{"compound": "Sc4CoNi3Ga8 intermetallic", "space_group": "Cm", "method": "DFT-PBEsol", "density of electronic states g(E) within roughly 0.4 eV on either side of the Fermi level [states/eV per atom]": 0.513}
{"compound": "Hf5C4O", "space_group": "R-3m", "method": "r2SCAN+D3(BJ)", "density of electronic states g(E) within roughly 0.2 eV on either side of the Fermi level [states/eV per atom]": 0.263}